Calculations on RhTaO4 (space group Pna21) with DFT-r2SCAN yield an E_form of -2.17 eV atom⁻¹. With r2SCAN+U, we obtain for LiY₇Ni₇TiF₄₀ (space group P1) an E_form of -3.48 eV atom⁻¹. Calculations on La₄Pd₆O₁₉ (space group I23) with DFT-r2SCAN yield an E_form of -1.65 eV atom⁻¹. Calculations on Fe₉B₂As₄ (space group I-42m) with DFT-r2SCAN yield an E_form of -0.04 eV atom⁻¹. Calculations on LuReC₂ (space group P6₃/mmc) with DFT-r2SCAN yield an E_form of -0.31 eV atom⁻¹. Calculations on Co₃Ni (space group P6₃/mmc) with DFT-r2SCAN yield an E_form of -0.02 eV atom⁻¹. With DFT-HSE06, we obtain for KAlTe₂ (space group I4/mcm) an E_form of -0.93 eV atom⁻¹. Calculations on Ru3Si (space group Pnma) with DFT-r2SCAN yield an E_form of -0.16 eV atom⁻¹. With DFT-r2SCAN, we obtain for Cs₂Hf₉N₁₂ (space group C2/m) an E_form of -1.68 eV atom⁻¹. With HSE06+D3, we obtain for ordered In₀.₅Al₁.₅S₃ (space group R3m) an E_form of -1.07 eV atom⁻¹. With DFT-r2SCAN, we obtain for Ta₂Co₂AlGe (space group P-4m2) an E_form of -0.29 eV atom⁻¹. With DFT-r2SCAN, we obtain for ScOs₄Si₂ (space group P4₂/mnm) an E_form of -0.46 eV atom⁻¹. With DFT-r2SCAN, we obtain for YIn₂O₂ (space group P-3m1) an E_form of -2.14 eV atom⁻¹. With DFT-r2SCAN, we obtain for WFeAl₄ (space group P4/mmm) an E_form of -0.08 eV atom⁻¹. With DFT-r2SCAN, we obtain for Mo₂₀FeSi₄₂ (space group P2) an E_form of -0.41 eV atom⁻¹. Calculations on W₁₀Ge₁₀Si₉ (space group Amm2) with DFT-r2SCAN yield an E_form of -0.09 eV atom⁻¹. With r2SCAN+rVV10, we obtain for CaCdGe₂N₄ (space group Pc) an E_form of -0.51 eV atom⁻¹. With DFT-r2SCAN, we obtain for Mg₅Ti₂Nb₂C₃O₆ (space group P-3m1) an E_form of -2.21 eV atom⁻¹. Calculations on Ti3NbVO11 (space group P21/m) with r2SCAN+rVV10 yield an E_form of -3.03 eV atom⁻¹. Calculations on ordered Mg₀.₂₅Zn₀.₇₅O (space group Pmn2₁) with r2SCAN+rVV10 yield an E_form of -1.98 eV atom⁻¹. With r2SCAN+rVV10, we obtain for Ta₇Se₂S (space group C2/m) an E_form of -0.49 eV atom⁻¹. Calculations on Cu5Zn4Si (space group I4/mmm) with DFT-r2SCAN yield an E_form of -0.04 eV atom⁻¹. With r2SCAN+rVV10, we obtain for CdMn₂FeTe₄ (space group I-42m) an E_form of -0.37 eV atom⁻¹. With PBE0, we obtain for MoGa2 (space group Fddd) an E_form of -0.12 eV atom⁻¹.